Computed values

freestanding ($\bar{1}$01)-oriented monoclinic HfO$_{2}$ (P21/c) thin film with a thickness of 8 cation layers, H$_{2}$O uptake: 4 per 35 Å² per face | one-shot HSE06 on r2SCAN+rVV10 orbitals and geometries (remark: not checked against measurements; some molecules are loosely bound and turn easily; sensitive to the arrangement of H; the k-mesh can miss a band edge) | ionisation energy (mean of both faces): 6.87 eV | electron affinity χ (two-surface average): 1.06 eV | computed band-gap energy (counting any surface states): 5.8 eV
slab model of the orthorhombic Pca21 Hf$_{0.5}$Zr$_{0.5}$O$_{2}$ (001) surface (free-standing, 6 cation layers), P$_{s}$ along c, interleaved Hf and Zr atomic layers, H⁺(ads) on the negative surface and NH$_{2}$⁻(ads) on the positive, 1 each per 26 Å² cell | r2SCAN+rVV10 (remark: not checked against measurements; sensitive to the arrangement of H; the k-mesh can miss a band edge) | IP of the P+ surface: 5.12 eV | ionization energy of the negative polar surface: 6.35 eV | EA (positive polar face): 1.54 eV | EA of the negatively polarized surface: 2.77 eV | computed band-gap energy (counting any surface states): 3.6 eV
a free-standing (100) film of 6 cation layers cut from cubic (Fm-3m) ZrO2, bare, held to its symmetry | HSE06 on r2SCAN+rVV10 geometries (remark: not checked against measurements; keeps its phase only while its symmetry is held; the k-mesh can miss a band edge) | ionisation energy (mean of both faces): 7.69 eV | electron affinity χ (two-surface average): 3.93 eV | computed band-gap energy (counting any surface states): 3.8 eV
unsupported (100) slab of rutile SnO$_{2}$ (space group P42/mnm) containing 6 cation layers, 2×1 cell, with 1 × (O replaced by 2 F) on each face per 30 Å² cell | r2SCAN+rVV10 (remark: not checked against measurements; the k-mesh can miss a band edge) | ionisation energy (mean of both faces): 9.02 eV | electron affinity χ (two-surface average): 7.02 eV | computed band-gap energy (counting any surface states): 2.0 eV
freestanding (110) film of cubic-phase CeO$_{2}$ (fluorite, space group Fm-3m) with a thickness of 8 cation layers, clean surface | one-shot HSE06 on r2SCAN+rVV10 orbitals and geometries (remark: not checked against measurements; the k-mesh can miss a band edge) | ionisation energy (mean of both faces): 5.68 eV
freestanding (001)-oriented film of TiO$_{2}$ in the α-PbO$_{2}$ structure (Pbcn, 10 cation layers thick), Miller indices referred to a 4.5 × 5.5 × 4.9 Å cell, clean surface | one-shot HSE06 on r2SCAN+rVV10 orbitals and geometries (remark: this method missed its lab check; the k-mesh can miss a band edge) | E$_{vac}$ − E$_{VBM}$(bulk) averaged over both surfaces: 8.12 eV